Simulation summary

| crystal | space group | case | method | result |
|---|---|---|---|---|
| BaZnAl3 | I4mm | - | DFT-r2SCAN | cell parameter a 4.434 Å; lattice parameter c 11.55 Å; ρ 4.149 g/cc; mean nearest-neighbor separation 2.823 Å |
| Sc2PdAg | Fm-3m | - | DFT-r2SCAN | cell parameter a 6.706 Å; ρ 6.701 g/cc; mean nearest-neighbor separation 2.904 Å |
| Ge₂I₆Sr | C2/m | - | r²SCAN+rVV10 | cell parameter a 18.59 Å; unit-cell edge length b 4.375 Å; lattice parameter c 8.815 Å; ρ 4.699 g/cc; mean nearest-neighbor separation 3.028 Å; conventional unit cell angle β 101.4 deg |
| HgZn3S4 | Cm | at 2 GPa | DFT-HSE06 | cell parameter a 14.41 Å; unit-cell edge length b 3.870 Å; lattice parameter c 6.733 Å; ρ 5.239 g/cc; mean nearest-neighbor separation 2.353 Å; d_min(Hg–first shell) 2.487 Å |